Simulation summary

At the LDA level, HfAuAl intermetallic [#38] shows an electronic density of states near the Fermi level (within about 0.4 eV) of 0.549 states/eV per atom. At the Stillinger-Weber (force field) level, Cd2Hg2S3Te [#7] shows a polycrystalline shear wave velocity of 2.036 km/s and a Debye temperature ΘD from the average sound velocity of 225.8 K.